compound & case & theory & remark & reactive adsorption energy from the gas (negative if exothermic) [eV] \\
\hline
trimethylindium (TMIn) adsorbed on a bare Ni(111) slab & coverage 1.20 per nm², reacted: split into InCH3 (on Ni) and 2 × CH3 (on Ni), 2 In-C bonds opened & rev-vdW-DF2 & the same calculation in r2SCAN+rVV10 missed its lab check; other products may be lower & -2.98 \\
EtOH adsorbed on bare GaN(10-10) & coverage 1.01 per nm², reacted: split into C2H5O (on Ga) and H (on N), 1 O-H bond opened & HSE06-D3//r²SCAN+rVV10 & not checked against measurements; other products may be lower & -2.56 \\
O3 on (1×1)-H/Ru(0001), H at fcc sites & coverage 0.99 per nm², reacted: split into O2H2 (with H2 from the surface, on Ru) and O (on Ru), 1 O-O bond opened & vdW-DF2 & not checked against measurements; other products may be lower & -4.92 \\
ZnEt2 adsorbed on bare β-Mo2N(001) & coverage 0.69 per nm², reacted: split into Zn (on Mo) and 2 × C2H5 (on Mo), 2 Zn-C bonds opened & vdW-DF2 & the same calculation in r2SCAN+rVV10 missed its lab check; the surface is metastable, as it has a lower form; other products may be lower & -1.54 \\
atomic O on mono-H-terminated Ge(111) & coverage 0.80 per nm², reacted: OH (with H from the surface, on Ge) & r²SCAN+rVV10 & not checked against measurements; other products may be lower & -5.36 \\
SiH2I2 adsorbed on the clean β-Ga2O3(010) surface & coverage 0.73 per nm², reacted: split into SiH2 (on O) and 2 × I (on Ga), 2 I-Si bonds opened & HSE06-D3//r²SCAN+rVV10 & not checked against measurements; the surface is metastable, as it has a lower form; other products may be lower & -5.38 \\
CF adsorbed on the hydroxylated monoclinic HfO2 (-111) surface (2.3 terminal OH/nm² and 2.3 bridging OH/nm²) & coverage 0.76 per nm², reacted: split into CO (with O from the surface, on Hf) and F (on Hf), 1 C-F bond opened & r²SCAN+rVV10 & not checked against measurements; other products may be lower & -3.94 \\
SiMe3(OEt) adsorbed on bare α-MoO3(010) & coverage 0.77 per nm², reacted: split into SiC4H11O (on O) and CH3O (with O from the surface, unbound), 1 Si-C bond opened & r²SCAN+rVV10 & not checked against measurements; other products may be lower & -0.96 \\
ClF3 adsorbed on Si(100)-(2×1), with one NH2 and one H on each dimer, and every NH2 on the same side of the row & coverage 0.85 per nm², reacted: split into Cl (on Si) and 3 × F (on Si), 3 Cl-F bonds opened & HSE06-D3//r²SCAN+rVV10 & not checked against measurements; other products may be lower & -11.00 \\
NO on 2×1-reconstructed Si0.5Ge0.5(100) with both atoms of each dimer capped by one H & coverage 0.82 per nm², reacted: its N on 1 Ge and 1 Si, inserted into a surface bond, and in the surface 1 Ge-Si bond opened & ωB97M-V//r²SCAN+rVV10 & not checked against measurements; one random arrangement of the alloy; other products may be lower & -0.88 \\
SF6 on the bare (111) surface of bixbyite Y2O3 & coverage 0.52 per nm², reacted: split into SF4 (on Y) and 2 × F (on Y), 2 S-F bonds opened & ωB97M-V//r²SCAN+rVV10 & not checked against measurements; other products may be lower & -1.38 \\
SiH2 on clean α-Al2O3(0001) & coverage 0.73 per nm², reacted: split into Si (on O) and 2 × H (on Al), 2 Si-H bonds opened & r²SCAN+rVV10 & not checked against measurements; other products may be lower & -3.56 \\
Cl2 adsorption complex on fully NH-terminated TiN(111), the NH sitting in the following N layer positions & coverage 1.08 per nm², reacted: split into 2 × Cl (on Ti), 1 Cl-Cl bond opened & RPBE & not checked against measurements; an idealized termination & -2.61 \\
AlEt3 adsorbed on bare NiSi(010), in the setting Pnma, whose b is the shortest axis & coverage 0.89 per nm², reacted: split into AlC4H10 (on Ni) and C2H5 (on Si), 1 Al-C bond opened & r²SCAN+rVV10 & not checked against measurements; the thin slab distorts; counts from the monomer, though the vapour can be largely dimers; the surface is metastable, as it has a lower form; other products may be lower & -2.98 \\
Sb(NMe2)3 adsorbed on α-cristobalite SiO2(101) with 4.9 single silanols per nm² & coverage 0.61 per nm², reacted: SbC6H19N3 (with H from the surface, on O) & RPBE-D3//r²SCAN+rVV10 & the same calculation in r2SCAN+rVV10 missed its lab check; other products may be lower & -1.18 \\
GaMe3 adsorbed on fluorinated wurtzite ZnO(10-10), with 11.9 F per nm² & coverage 0.75 per nm², reacted: split into GaC2H6 (on F and O) and CH3 (on Zn), 1 Ga-C bond opened & r²SCAN+rVV10 & not checked against measurements; the surface is metastable, as it has a lower form; other products may be lower & -1.56 \\